First-principles data

- Sr3MoO6 (C2/m): PET-MAD-S 1.6 (machine-learned potential) cell volume per atom 14.8 Å³ per atom
- PdAg2CuIn2 (P3m1): DFT-PBEsol E_form -0.15 eV atom⁻¹
- corundum-type In2O3 (R-3c): DFT-r2SCAN theoretical band-gap energy 1.76 eV [observed: optical gap 3.7 eV (corundum (α))]
- LiAu2Al (Fm-3m): DFT-HSE06 cell volume per atom 15.2 Å³ per atom